1. Ga4Al4As6BiSb (#6): GFN1-xTB (tight binding) atomic volume 25 Å³ per atom
2. Zr2HfN (#166): r²SCAN atomic volume 18 Å³ per atom
3. Co3GaZr8 (#89): MACE-MPA-0 (machine-learned potential) atomic volume 19 Å³ per atom
4. Sr2SiO4 (Fddd): HSE06 atomic volume 15 Å³ per atom